DFT results

compound & space group & system & lab value & method & ionisation energy [eV] \\
\hline
HfSiC2 & - & (11-20)-oriented film, film thickness ~10 Å, plane indexed on the ordered lattice, Ti replacing the outermost Hf atoms & - & DFT-PBEsol & 4.11 \\
PbF4 & I4/mmm & sheet, 2 layers & - & PBE+D3 & 10.63 \\
alpha-cristobalite SiO2 & P41212 & (100) surface, 10.2 Å film & SiO2 (amorphous): ionisation energy 9.4 eV & PBE+D3 & 7.15 \\
ordered Sc0.6Al0.4N(100) slab & C2/m, monoclinic & 13.3 Å thick layer & - & DFT-PBE & 4.96 \\